Calculated properties

[r2SCAN meta-GGA] cubic perovskite strontium molybdate(IV): largest atom-resolved magnetic moment = 0.78 Bohr magnetons, magnetic polarization J = 0.00 T, absolute spin polarisation at the Fermi level = 0.0 %
[r2SCAN meta-GGA] cubic perovskite F3PdRb: largest atom-resolved magnetic moment = 1.22 Bohr magnetons, magnetic polarization J = 0.00 T, min(E_non-FM) − E_FM = -385 meV per magnetic atom
[r2SCAN meta-GGA] La2MnO6Pd in P2_1/c (remark: the magnetic order is undecided): largest atom-resolved magnetic moment = 2.62 Bohr magnetons, magnetic polarization J = 0.00 T, min(E_non-FM) − E_FM = -1 meV per magnetic atom
[r2SCAN meta-GGA] FeLaNiO6Sr in R3: largest atom-resolved magnetic moment = 2.79 Bohr magnetons, magnetic polarization J = 0.52 T, absolute spin polarisation at the Fermi level = 100 %, min(E_non-FM) − E_FM = 39 meV per magnetic atom
[r2SCAN meta-GGA] F3KPd in R-3c: largest atom-resolved magnetic moment = 1.24 Bohr magnetons, magnetic polarization J = 0.00 T, min(E_non-FM) − E_FM = -397 meV per magnetic atom